At the perturbation theory (r²SCAN+U) level, Sr<sub>2</sub>Ti<sub>3</sub>O<sub>8</sub> [C2/m] shows a high-frequency dielectric constant used as input to AMSET of 4.3.
At the AMSET without the carriers' screening of phonons (r²SCAN's bands fitted to HSE06's, with spin-orbit coupling) level, La3AlS6 [Cmc21] shows a hole mobility at 900 K (AMSET) of 1 cm2/V·s, an AMSET-calculated p-type power factor maximized over carrier concentration at 900 K of 2.2 μW/(cm K²), a Seebeck coefficient calculated with AMSET at 900 K and a hole concentration of 10¹⁹ cm⁻³ of 491 μV K⁻¹, a ZT_max (p-type, T = 900 K, κ<sub>ph</sub> assumed) of 0.18, a hole mobility μ<sub>h</sub> at 900 K along the second-highest-mobility axis (AMSET) of 0.0 cm2/V·s and a polar optical phonon scattering rate of holes in the pure crystal at 900 K of 793.6 per ps.
At the r2SCAN level, Sc<sub>3</sub>IrO<sub>6</sub> [R-3] shows a volume per atom of 12 Å³ per atom.
At the HSE06 level, Ba<sub>5</sub>Bi<sub>2</sub>O<sub>2</sub> [Ima2] shows a calculated bandgap energy of 1.5 eV.
According to r2SCAN, a (20-21)-oriented surface of BaRh<sub>3</sub>Ga<sub>2</sub> [P6/mmm] has a vacuum work function of 3.5 eV.
According to r2SCAN, HfTiN [Cmmm] has a G-modulus of 114 GPa and a Young's modulus (Y) of 290 GPa.
According to r²SCAN+rVV10, IrGe [Pnma] has a magnetization M of 0.0 μB/atom.
At the G0W0 with spin-orbit coupling level, Na3Mg2SbS6 [C2/m] shows a calculated bandgap energy of 2.6 eV.
At the DD-RSH-CAM with spin-orbit coupling level, RaY2F8 [C2/m, #12] shows a calculated excess of the smallest direct bandgap over the fundamental bandgap at the DD-RSH-CAM level of 0.00 eV.
At the r²SCAN+rVV10 level, a (103)-oriented surface of La<sub>4</sub>InSb<sub>2</sub> [I-42d] shows an E<sub>surf</sub> of 1.0 J m⁻².
At the phonons alone in PBEsol, at 300 K level, AuCu3-type YIn<sub>3</sub> shows an electron MFP at 300 K of 9.6 nm.
At the r²SCAN+U level, LiMn2P3O10 [P21/m] shows a G-modulus of 46 GPa and a Young's modulus (Y) of 121 GPa.
According to r2SCAN, ZrIrBi [F-43m] has a volume per atom of 22 Å³ per atom.
At the r2SCAN level, Pt<sub>5</sub>Sn [C2/m] (ISPIN = 1) shows a ρ of 18.95 g/cm^3, a cohesive energy of the solid of 5.50 eV atom⁻¹ and a Fermi-level density of states of 0.633 per eV per atom.
According to r²SCAN+rVV10, Ag<sub>2</sub>CdSiSe<sub>2</sub>S<sub>2</sub> [C2] has a G-modulus of 15 GPa and a Young's modulus (Y) of 40 GPa.
According to r²SCAN+U, with HSE06's ε∞, CaHoV2O6 [Pc] has a max. Gamma-point phonon frequency (incl. LO/TO splitting) of 764 cm-1 and a greatest of the three principal refractive indices of 2.41.
At the HSE06 level, Li2CdO2 [P-3m1] shows a calculated bandgap energy of 3.6 eV.
At the r²SCANh level, weberite Pb<sub>2</sub>Sb<sub>2</sub>O<sub>7</sub> [Ima2] shows a calculated bandgap energy of 3.2 eV.
According to Boltzmann equation in r²SCAN, BeB<sub>2</sub>C<sub>2</sub> [Pmmn] has a relative coherence contribution to the lattice thermal conductivity at 300 K (BTE, r2SCAN) of 0.49 %, a r2SCAN Boltzmann-transport lattice thermal conductivity anisotropy (highest/lowest direction) at 300 K of 3.84, a lattice contribution to the thermal conductivity along the least conducting axis at 300 K, calculated by solving the BTE with the r²SCAN functional of 42.74 W/mK, a r2SCAN Boltzmann-equation mean phonon linewidth relative to frequency at 300 K of 0.43 %, a Tr(κ<sub>L</sub>)/3 at 300 K from DFT (r2SCAN) and the Boltzmann transport equation of 122.19 W/mK and a r²SCAN κ<sub>l</sub>,avg at T = 300 K and grain size d = 20 nm of 21.54 W/mK.
At the r2SCAN level, SrBiMn<sub>2</sub>O<sub>6</sub> [I4mm] shows a max. atomic moment of 2.95 Bohr magnetons, a spontaneous magnetization of 0.70 T, a magnitude of the spin polarization at the Fermi level of 100 % and an energy by which FM order is favored over the best competing order of 38 meV per magnetic atom.
According to r2SCAN, La2IrCu [P21/m] has a B<sub>0</sub> of 69 GPa.
According to r2SCAN, Li<sub>3</sub>Cu<sub>2</sub>Al<sub>3</sub> [R3m] has a B<sub>0</sub> of 75 GPa.
At the PBEsol level, ScRu<sub>3</sub>Al<sub>2</sub> [P-3m1] shows a ρ of 7.90 g/cm^3, an energy above the lowest-energy combination of other phases of 4 meV atom⁻¹ and a Fermi-level density of states of 0.82 per eV per atom.
At the r2SCAN level, corundum-type Mg4Ta2O9 [P-3c1] shows a BTE-calculated LTC along the a axis at 300 K using r2SCAN of 7.50 W/mK, a κ<sub>L</sub> along b at 300 K (r2SCAN, phonon BTE) of 7.50 W/mK, a c-axis phonon thermal conductivity κ<sub>ph</sub> at T = 300 K (Boltzmann transport equation, r²SCAN meta-GGA) of 8.20 W/mK, a Λ at κ<sub>cum</sub>/κ<sub>L</sub> = 0.5 (r2SCAN phonon BTE, 300 K) of 68.3 nm, an isotropic average of the lattice thermal conductivity tensor at 300 K without isotopic disorder (phonon Boltzmann equation, r2SCAN meta-GGA) of 7.80 W/mK and a r2SCAN BTE 4ph share of heat-carrying phonon scattering at T = 300 K of 4.0 %.
According to r2SCAN, ScHfPd<sub>6</sub> [P4/mmm] has a width of the transparency window above the lowest plasmon of 0.00 eV, an energy width of the hyperbolic regime of 0.00 eV, a chroma of 6, a color coordinate L* of 82, a red–green coordinate a* of -1 and a b* of -6.
According to r2SCAN, a (110)-oriented surface of full-Heusler Co<sub>2</sub>VSi has a vacuum work function of 4.7 eV.
According to r2SCAN, Pt<sub>13</sub>Ag<sub>3</sub> [P-6m2] has a ΔE<sub>f</sub> of 0.0 eV atom⁻¹.
At the strained cells' levels (r²SCAN, without spin-orbit coupling) level, ScGaO<sub>3</sub> [Pnma] shows a deformation potential constant E<sub>1</sub> for electrons of 4.4 eV.
According to r²SCAN+U+rVV10, a (10-11)-oriented surface of Hg<sub>3</sub>TiS<sub>2</sub>F<sub>6</sub> [P-3m1] (remark: perhaps lowered by a distortion) has an E<sub>surf</sub> of 0.3 J m⁻².
At the r2SCAN level, CoMn<sub>2</sub>O<sub>4</sub> [I4<sub>1</sub>/amd] shows a ΔE<sub>f</sub> of -1.8 eV atom⁻¹.
At the r2SCAN level, Hf<sub>2</sub>ZrSnN [Cmcm] shows a volume per atom of 18 Å³ per atom.
According to r2SCAN, Bi<sub>2</sub>TeSe<sub>2</sub> [Pnma] (gap: HSE06, wavelength: 589, thickness: 500) has a calculated Kane energy at the minimum direct band gap of 2.17 eV.